Compound; Symmetry; Theory; Shear modulus G [GPa]; Elastic modulus [GPa]; Transverse contraction ratio; Density [g/cm³]; Bulk modulus −V(∂P/∂V) [GPa]; Universal anisotropy index (5G_V/G_R + K_V/K_R − 6)
Cr4AlGeC2; P-6m2; r²SCAN; 112; 275; 0.22; 6.06; 164; 0.01
tetragonal Ti8Nb; No. 139; r²SCAN; 31.8; 87.6; 0.38; 5.04; 118; 4.3
La6CoRu; R-3; r²SCAN; 12.3; 32.9; 0.33; 6.12; 33.0; 0.67
Ca2Ir3AuGa4; P-4m2; r²SCAN; 34.0; 93.4; 0.37; 10.2; 122; 0.29
trigonal SrMg5Bi4; No. 164; r2SCAN+rVV10; 19.9; 51.3; 0.29; 5.86; 40.1; 0.26
triclinic Pd4Ag2Au5; No. 2; r²SCAN; 40.8; 113; 0.38; 14.9; 155; 0.94
BaPtO3; P63cm; r²SCAN; 38.7; 99.6; 0.29; 8.15; 74.8; 1.1
monoclinic Sc3AsTe2; No. 15; r²SCAN; 42.8; 107; 0.25; 5.40; 71.6; 0.66
rhombohedral LaZnAsSe; No. 166; r2SCAN+rVV10; 18.2; 46.9; 0.28; 5.61; 32.2; 1.5
PrGa2Al2; I4/mmm; r²SCAN; 32.2; 85.2; 0.32; 5.60; 80.8; 0.47
triclinic C22H28Cd2Cl2N4O6; No. 2; r2SCAN+rVV10; 4.9; 12.9; 0.33; 1.82; 11.9; 4.4
tetragonal DyScSb; No. 129; r2SCAN+rVV10; 48.1; 119; 0.24; 7.23; 77.1; 0.40
monoclinic C4H16In2N2S7Sb2; No. 15; r2SCAN+rVV10; 9.1; 23.0; 0.26; 2.80; 15.6; 0.82
tetragonal Ba3In2O5Te; No. 123; r²SCAN; 40.2; 103; 0.28; 6.48; 71.8; 0.61
rhombohedral CoRh2Ga4; No. 166; r²SCAN; 52.0; 140; 0.35; 8.96; 157; 0.41
trigonal MnTeSe; No. 156; r2SCAN+rVV10; 16.2; 42.6; 0.32; 6.18; 35.6; 2.1